Σ9 (221)[1-10] symmetric tilt grain boundary in bcc Nb | RPBE (remark: the same calculation in r2SCAN missed its lab check) | EGB 1.203 J m-2
the Σ53 (720)[001] symmetric tilt grain boundary in fcc Cu | r2SCAN meta-GGA (remark: this method missed its lab check) | EGB 1.009 J m-2 | areal excess volume 0.28 Å
(415̄4) twin grain boundary in WC-structure MoP | DFT (PBEsol) (remark: not checked against measurements) | EGB 1.821 J m-2
hcp-Ru symmetric tilt GB, GB plane (112̄8), tilt axis [11̄00] | DFT (PBEsol) (remark: the same calculation in r2SCAN missed its lab check) | EGB 2.265 J m-2